DFT results

At the r²SCAN level, a HfZr₃(213̄0) slab [P6₃/mmc] shows a work function Φ of 3.32 eV.
According to r²SCAN, a SrRh₂Ga₂(110) slab [Fddd] has a work function Φ of 3.68 eV.
According to PBEsol, a HfZn₂Al(111) slab [P4/mmm] has a work function Φ of 4.22 eV.
At the r²SCAN level, an Ir₂In₃(101̄0) slab [P3̄m1] shows a work function Φ of 4.18 eV.
At the r²SCAN level, a HfTiAs(210) slab [Pnma] shows a work function Φ of 3.71 eV.
At the rev-vdW-DF2 level, the (001) surface of Nb5S2 [I4/mmm] shows a work function Φ of 4.42 eV.
According to r²SCAN, a Ca₃Ga₃Si₂(021) slab [Cmcm] has a work function Φ of 3.14 eV.
At the r²SCAN level, a BaLa₂O₂(107) slab [I4/mmm] shows a work function Φ of 2.41 eV.
According to r²SCAN, a Ti₆N(21̄1̄2) slab [P3̄1c] has a work function Φ of 3.96 eV.
At the r²SCAN level, the (221) surface of Gd3InO [Pm-3m] shows a work function Φ of 3.19 eV.
At the r²SCAN level, the (110) surface of Ti3Ge [I-4] shows a work function Φ of 3.68 eV.
At the r²SCAN level, a Pt₄Zn₃Al(114) slab [I4/mmm] shows a work function Φ of 5.02 eV.
At the r²SCAN level, a D022-TiGa₃(110) slab shows a work function Φ of 4.23 eV.
At the r²SCAN level, a PrZnAl(312̄) slab [C2/m] shows a work function Φ of 3.55 eV.
At the PBEsol level, a Ca₃Au₃In(201) slab [Pnma] shows a work function Φ of 3.20 eV.
According to r²SCAN, a Sc₅Rh₂Ga₄(170) slab [Pbam] has a work function Φ of 3.92 eV.
At the r²SCAN level, a ZrNb₂C₂(103) slab [Immm] shows a work function Φ of 3.81 eV.
According to r²SCAN, a LaNi₂SbAs(101) slab [P4/nmm] (spin-paired calculation) has a work function Φ of 3.11 eV.
According to r²SCAN, the (310) surface of Zr5N2 [C2/c] has a work function Φ of 3.46 eV.
According to r²SCAN, an YCu₄Si₂(111) slab [Cmmm] has a work function Φ of 4.14 eV.
At the r²SCAN level, a Hf₃Rh₄(43̄1̄1) slab [R3̄] shows a work function Φ of 3.87 eV.
According to r²SCAN, a Rh₆CuGa₅(110) slab [Cmmm] has a work function Φ of 4.44 eV.
At the r²SCAN level, a NiGeSb(010) slab [Pbca] (spin-paired calculation) shows a work function Φ of 4.56 eV.
According to r²SCAN, a Ca₃Ni₂Ga₉(123) slab [Immm] (spin-paired calculation) has a work function Φ of 3.82 eV.
According to r²SCAN, a NiIr₂(013) slab [Immm] (spin-paired calculation) has a work function Φ of 5.54 eV.
According to r²SCAN, the (001) surface of BaCu9Si4 [I4/mcm] has a work function Φ of 2.78 eV.
According to r²SCAN, the (11-22) surface of Sc5Pd3 [P63/mcm] has a work function Φ of 3.40 eV.
According to r²SCAN+rVV10, a Ta₂VSe₆(201̄) slab [C2/m] has a work function Φ of 5.32 eV.
At the r²SCAN level, the (001) surface of Pt3CuAl [Cmcm] shows a work function Φ of 5.12 eV.
According to r²SCAN, a GdNiSb₂(102) slab [P4/nmm] has a work function Φ of 4.37 eV.
According to r²SCAN, a SrPt₂As₂(302̄) slab [P2₁/c] has a work function Φ of 3.85 eV.
At the r²SCAN level, a Na₂Zn₃(011) slab [Immm] shows a work function Φ of 3.11 eV.